First-principles data

Compound & Symmetry & System & Theory & Remark & ΔE$_{sub}$ [eV] \\
\hline
Mo2SeTe3 & P3m1 & S substituting for Se, 1 in 4 & DFT (LDA) & doubtful: it includes the strain energy of another functional's geometry & -0.57 \\